Simulation summary

## ScAl (Pm-3m, #221), vacancy-mediated migration of Ge, starting from Ge_Sc + V_Sc, lowest-energy pair with Ge moved to the Al site
r2SCAN results
remark: not checked against measurements; an upper bound; activation energies built on it missed their lab check
barrier to long-range 3D migration: 1.33 eV
peak energy of the highest impurity–vacancy exchange step, measured from the most strongly bound impurity–vacancy pair: 1.05 eV

## diffusion of the pair of substitutional S and a vacancy on Si sites along the (131) twin boundary in C54 TiSi2, axes ordered a < b < c
PBEsol results
remark: not checked against measurements
migration barrier Em, [10-1] direction: 2.14 eV
in-plane migration barrier perpendicular to [10-1]: 2.14 eV
excess migration barrier over bulk for the easiest direction: 1.15 eV
migration barrier in the easiest direction minus the bulk's, plus the segregation energy: -0.24 eV

## rutile SnO2 (P42/mnm), Au migration by the interstitial mechanism, path: the lowest for long-range travel along one line, charge +3
PBEsol results
remark: not checked against measurements
E_mig: 0.78 eV
activation volume for migration (positive when the barrier increases with pressure): -0.2 Å^3
∂Em/∂ε_biax in the (001) plane, tensile strain positive: -31 meV/%
strain derivative of the migration barrier for uniaxial stress along [100] (tensile strain positive): -6 meV/%

## IrAl (Pm-3m, #221), vacancy-mediated migration of Re, substitutional on the Al site, paired with V_Al
RPBE on r2SCAN geometries results
remark: not checked against measurements; an upper bound; activation energies built on it missed their lab check
barrier to long-range 3D migration: 2.55 eV
peak energy of the highest impurity–vacancy exchange step, measured from the most strongly bound impurity–vacancy pair: 1.85 eV

## diffusion of the pair of substitutional Ti and a vacancy on Ni sites in bulk MnP-type NiSi
RPBE results
remark: not checked against measurements
E_mig: 2.05 eV

## Si₂N₂O (Cmc2₁, #36), Kᵢ migration, path: the lowest for long-range travel along one line, charge +1
r2SCAN results
remark: not checked against measurements
E_mig: 0.90 eV
activation volume for migration (positive when the barrier increases with pressure): 1.4 Å^3
∂Em/∂ε_biax in the (001) plane, tensile strain positive: -31 meV/%
strain derivative of the migration barrier for uniaxial stress along [100] (tensile strain positive): 18 meV/%

## wurtzite BeO (P6₃mc, #186), Arᵢ migration, path: the lowest for long-range travel, charge 0
r2SCAN results
remark: not checked against measurements
E_mig: 1.25 eV

## ZrN (Fm-3m, #225), Sbᵢ migration
optB86b-vdW on r2SCAN geometries results
remark: not checked against measurements
barrier to long-range 3D migration: 2.99 eV
highest saddle-point energy along the Sb diffusion path relative to bulk Sb: 15.00 eV
relative energy of the true interstitial configuration, referenced to the most stable configuration with the atom on a host site: 2.87 eV
diffusion barrier between interstitial sites, excluding paths that rest on a host atom's site: 0.20 eV

## TiTaN₂ (I4₁/amd, #141), Naᵢ migration, alloy with ordered site occupancies
PBEsol on r2SCAN geometries results
remark: not checked against measurements
activation energy for migration in the [100] direction: 0.82 eV
barrier to long-range 3D migration: 0.84 eV
highest saddle-point energy along the Na diffusion path relative to bulk Na: 10.07 eV
relative energy of the true interstitial configuration, referenced to the most stable configuration with the atom on a host site: 0.15 eV
diffusion barrier between interstitial sites, excluding paths that rest on a host atom's site: 0.66 eV

## W (Pm-3n, #223), vacancy-mediated migration of Ag, substitutional on the W site, paired with V_W
PBEsol on r2SCAN geometries results
remark: not checked against measurements
barrier to long-range 3D migration: 3.10 eV
peak energy of the highest impurity–vacancy exchange step, measured from the most strongly bound impurity–vacancy pair: 1.87 eV
solute–vacancy binding energy (positive = attractive): 0.37 eV

## Ta₂N (P-31m, #162), vacancy-mediated migration of Mg, substitutional on the Ta site, paired with V_Ta
RPBE on r2SCAN geometries results
remark: not checked against measurements; activation energies built on it missed their lab check
migration barrier within the (001) plane: 3.61 eV
Em (3D), upper bound: 4.16 eV
peak energy of the highest impurity–vacancy exchange step, measured from the most strongly bound impurity–vacancy pair: 1.50 eV

## zinc-blende InP (F-43m, #216), Pdᵢ migration, path: the lowest for long-range travel, charge 0
HSE06 results
E_mig: 0.59 eV